First-principles data

Calculations on rock-salt ZrN (Fm-3m) (+3% uniaxial strain along [111]) with WC yield a density of states within about 0.2 eV of the Fermi level of 0.327 states/eV per atom and a mean Fermi velocity of 9.949 10⁵ m/s.